* yttrium tin sulfide Y6SnS4 (space group Cmcm): r2SCAN bulk modulus 84 GPa
* titanite-type CaSi2O5 (space group C2/c): r2SCAN bulk modulus 181 GPa [measured: bulk modulus = 178.2 GPa (titanite A2/a, isothermal, A2/a phase stable above about 0.2 GPa, K' fixed at 4, high-pressure X-ray diffraction)]
* Pd2GeP (space group Pmc21): r2SCAN bulk modulus 129 GPa
* gallium selenide Ga7Se10 (space group C2): r²SCAN+rVV10 bulk modulus 23 GPa
* cesium titanium antimonide CsTi8Sb9 (space group P-6m2): r²SCAN+rVV10 bulk modulus 73 GPa
* cesium tin oxide Cs2SnO3 (space group Cmcm): r2SCAN bulk modulus 47 GPa
* calcium technetium oxide Ca4Tc5O20 (space group I41/a): r2SCAN bulk modulus 61 GPa
* CaY7Ge8Te24 (space group R3): r²SCAN+rVV10 bulk modulus 25 GPa
* Nb-Bi compound Nb5Bi4 (space group I4/m): r2SCAN bulk modulus 83 GPa
* rhodium tungsten oxide Rh2WO6 (space group P42/mnm): r²SCAN+U bulk modulus 257 GPa
* Th-Pd-Al compound Th6Pd16Al7 (space group Fm-3m): r2SCAN bulk modulus 134 GPa
* SiC (space group Cmc21): r2SCAN bulk modulus 223 GPa [measured: SiC (β (cubic), F-43m): bulk modulus = 224 GPa]
* Li4In6Se11 (space group C2): r²SCAN+rVV10 bulk modulus 34 GPa
* copper technetium oxide CuTcO4 (space group P3121): r²SCAN+U+rVV10 bulk modulus 15 GPa
* Mg4Al6O12S (space group I-43m): r2SCAN bulk modulus 109 GPa
* Y-Co-Ga-Al compound Y9Co8Ga2Al5 (space group Pm): r2SCAN bulk modulus 74 GPa
* chalcopyrite CaGeN2: r2SCAN bulk modulus 126 GPa
* CuTh2N3 (space group Immm): r2SCAN bulk modulus 179 GPa
* platinum aluminum silicide Pt5AlSi (space group P4/mmm): PBEsol bulk modulus 242 GPa
* Cs3TlMo2(SO4)6 (space group P-3): r²SCAN+U bulk modulus 27 GPa
* LiGdHg10Se4S8 (space group P1): r²SCAN+rVV10 bulk modulus 37 GPa
* Hf26Ta2Mo4C19N13 (space group P4/mmm): r2SCAN bulk modulus 263 GPa
* ScTi3Sn7SbO16 (space group P2/m): r2SCAN bulk modulus 68 GPa
* Sc2Ti6WN9 (space group R3m): r2SCAN bulk modulus 278 GPa
* platinum hafnium oxide PtHfO4 (space group Cmmm): r2SCAN bulk modulus 243 GPa
* BeSiN2 (space group P-4m2): r2SCAN bulk modulus 247 GPa
* copper sulfide Cu2S (space group Cmcm): r2SCAN bulk modulus 58 GPa
* vanadium gold carbide V3AuC2 (space group P63/mmc): r2SCAN bulk modulus 222 GPa
* calcium yttrium scandium oxide CaYScO4 (space group Pnma): r2SCAN bulk modulus 126 GPa
* MnV2O7 (space group R-3): r²SCAN+U bulk modulus 39 GPa
* molybdenum oxide Mo2O3 (space group R-3c): r²SCAN+U bulk modulus 196 GPa
* Cs5As3O10 (space group C2/c): r²SCAN+rVV10 bulk modulus 27 GPa